Within mBEEF, Mn on the Co site in Co<sub>2</sub>Al<sub>3</sub> in No. 139 (substitution level 1/10) is found to have a DOS within ~0.4 eV of E<sub>F</sub> of 0.258 states/eV per atom, a spin polarization near the Fermi level of 29.49 %, a net spin magnetic moment per cell of 9.506 Bohr magnetons and a largest atomic spin magnetic moment of 3.215 Bohr magnetons.

A neutral F vacancy defect in HgMnF<sub>6</sub> in No. 148 (32-site supercell) was studied in r2SCAN, where its average displacement of first-nearest-neighbor atoms away from the defect site equals -0.138 angstrom and its maximum host-atom displacement equals 0.611 angstrom.

Within SevenNet-0 (machine-learned potential), MgCd<sub>2</sub>Zn<sub>3</sub>O<sub>6</sub> in No. 157 is found to have an elastic modulus C<sub>44</sub> of 28.61 GPa, a ν<sub>VRH</sub> of 0.372, a longitudinal sound velocity v<sub>l</sub> (polycrystalline) of 5.381 km s⁻¹, a v<sub>t</sub> (polycrystal) of 2.430 km s⁻¹ and an elastic Debye temperature θ<sub>D</sub> of 340.0 K.

Within r2SCAN+rVV10, Cl on the Se site (site 3 of 3) in SbSe in No. 164 (substitution level 1/24) is found to have a computed energy separation between the highest filled and lowest empty states of 0.000 eV.

Within BEEF-vdW, WPd12Sn3 in P4/mmm is found to have a DOS within ~0.4 eV of E<sub>F</sub> of 0.520 states/eV per atom.

InAl3As2Sb2 in Cm was studied in r2SCAN, where its a equals 15.71 angstrom, its lattice parameter b equals 4.264 angstrom and its length of lattice vector c equals 7.361 angstrom.

S substituting for As in B4P2AsSb in P-4m2 (1 in 8) was studied in HSE06 (remark: doubtful: it includes the strain energy of another functional's geometry), where its substitution energy E<sub>sub</sub> equals 1.59 eV.

A (11-20)-oriented slab of BaAlSnH (around 11 Å in thickness, indices relative to the ordered structure's axes) was studied in r2SCAN, where its E<sub>vac</sub> − E<sub>CBM</sub> equals 3.48 eV.